{"formula": "LaSbN2I2", "sg": "Pmm2", "case": "at 2 GPa", "xc": "PBE+D3(BJ)", "cell length a [angstrom]": 3.816, "unit-cell edge length b [angstrom]": 4.129, "c-axis length [angstrom]": 9.582, "crystallographic density D_x [g/cm3]": 5.968, "average nearest-neighbor distance ⟨d_NN⟩ [angstrom]": 2.492, "shortest Sb–neighbor distance in the first coordination shell [angstrom]": 2.124}
{"formula": "BaSeO4", "sg": "F-43m", "xc": "DFT (PBEsol)", "cell length a [angstrom]": 7.582, "crystallographic density D_x [g/cm3]": 4.272, "average nearest-neighbor distance ⟨d_NN⟩ [angstrom]": 1.907, "shortest Ba–neighbor distance in the first coordination shell [angstrom]": 3.140, "longest Ba–neighbour distance in the first coordination sphere [angstrom]": 3.140}
{"formula": "AlLuGa2O6", "sg": "R3, no. 146", "case": "ε_[0001] = +2%, uniaxial", "xc": "DFT (PBE)", "cell length a [angstrom]": 5.166, "c-axis length [angstrom]": 13.85, "crystallographic density D_x [g/cm3]": 6.805, "average nearest-neighbor distance ⟨d_NN⟩ [angstrom]": 1.961, "shortest Lu–neighbor distance in the first coordination shell [angstrom]": 2.152, "longest Lu–neighbour distance in the first coordination sphere [angstrom]": 2.340}
{"formula": "Nb2YLaO8", "sg": "C2, no. 5", "case": "ε_[010] = -1.5%, uniaxial", "xc": "DFT (PBE)", "cell length a [angstrom]": 7.334, "unit-cell edge length b [angstrom]": 11.22, "c-axis length [angstrom]": 5.232, "crystallographic density D_x [g/cm3]": 5.624, "average nearest-neighbor distance ⟨d_NN⟩ [angstrom]": 1.972, "shortest La–neighbor distance in the first coordination shell [angstrom]": 2.464}